First-principles data

Au2 Pd15 Sr2 in R-3m | r²SCAN | ε2 at 3 eV excluding the intraband (Drude) term: 11 | ε2 at 5 eV excluding the intraband (Drude) term: 4.9
Ga1 Ge1 Sn2 in I-42d | r²SCAN | ε2 at 0.5 eV excluding the intraband (Drude) term: 25 | ε2 at 0.75 eV excluding the intraband (Drude) term: 12 | ε2 at 1 eV excluding the intraband (Drude) term: 9.4 | ε2 at 1.25 eV excluding the intraband (Drude) term: 11 | ε2 at 1.5 eV excluding the intraband (Drude) term: 7.4 | ε2 at 2 eV excluding the intraband (Drude) term: 8.0
Ag1 La2 Rh3 Sn4 in P-4m2 | r²SCAN | ε2 at 3 eV excluding the intraband (Drude) term: 7.9 | ε2 at 5 eV excluding the intraband (Drude) term: 7.0
In1 Mg1 Sc1 Y1 in F-43m | r²SCAN | ε2 at 3 eV excluding the intraband (Drude) term: 12 | ε2 at 5 eV excluding the intraband (Drude) term: 7.3
Ba2 La1 S3 in C2/m | r2SCAN+rVV10 | ε2 at 3 eV excluding the intraband (Drude) term: 0.15 | ε2 at 5 eV excluding the intraband (Drude) term: 4.5
Ba1 Ga2 Sn3 in P6/mmm | r²SCAN | ε2 at 3 eV excluding the intraband (Drude) term: 9.7 | ε2 at 5 eV excluding the intraband (Drude) term: 3.5
C1 In1 Nb1 Ti1 in P-6m2 | r²SCAN | ε2 at 0.5 eV excluding the intraband (Drude) term: 40 | ε2 at 0.75 eV excluding the intraband (Drude) term: 43 | ε2 at 1 eV excluding the intraband (Drude) term: 31 | ε2 at 1.25 eV excluding the intraband (Drude) term: 27 | ε2 at 1.5 eV excluding the intraband (Drude) term: 25 | ε2 at 2 eV excluding the intraband (Drude) term: 17
Al1 Au4 Cu2 Sb1 in R-3m | r²SCAN | ε2 at 3 eV excluding the intraband (Drude) term: 10 | ε2 at 5 eV excluding the intraband (Drude) term: 5.3